W₅Se₂ (I4/mmm, No. 139)
functional: r2SCAN+D3(BJ)
elastic constant C33: 122.5 GPa
elastic constant C44: 6.09 GPa
Poisson's ratio (Hill average): 0.337

Y2S3 (Fddd), +2% biaxial strain in the (001) plane
functional: DFT-r2SCAN
electron effective mass: 0.51 m_e